Calculated properties

Crystal & Space group & Case & Functional & Remark & Result \\
\hline
Pt$_2$Se$_6$Zr & #164 & phosphorus substituting for selenium (site 2 of 3), site fraction 1/24 & GFN1-xTB (tight binding) & - & density of states within about 0.4 eV of the Fermi level 0.570 states/eV per atom \\
Fe3Co2Pd & P4/mmm & - & LDA (VWN) & - & density of states within about 0.4 eV of the Fermi level 0.876 states/eV per atom; spin polarisation near the Fermi level -55.31 %; largest spin moment on one atom 2.821 μB \\
Li$_2$MgPb & #225 & neutral lead vacancy, 32-atom supercell & PBEsol+D3(BJ) & doubtful & density of states within about 0.4 eV of the Fermi level 0.260 states/eV per atom \\
C$_3$Hf$_4$N & #221 & neutral nitrogen vacancy, 32-atom supercell & r²SCAN & - & density of states within about 0.4 eV of the Fermi level 0.194 states/eV per atom \\
Ge$_7$Sn$_3$ & #8 & neutral germanium antisite on the tin site (site 1 of 3), 30-atom supercell & DFT-LDA & - & density of states within about 0.4 eV of the Fermi level 0.100 states/eV per atom \\
HfTiV2Si8 & Cm & - & GGA-PBE & - & density of states within about 0.4 eV of the Fermi level 0.509 states/eV per atom; energy of mixing from TiVSi4 and HfVSi4 in the Amm2 structure 10.41 meV/atom \\
Zr2MoW3N6 & Cm & - & r²SCAN & - & density of states within about 0.4 eV of the Fermi level 0.267 states/eV per atom; energy of mixing from ZrMo2N3 and ZrW2N3 in the Cmc21 structure -1.786 meV/atom \\
famatinite-type AsCu$_3$Se$_4$ & - & zinc substituting for copper (site 1 of 2), site fraction 1/12 & LAK & - & density of states within about 0.4 eV of the Fermi level 0.317 states/eV per atom \\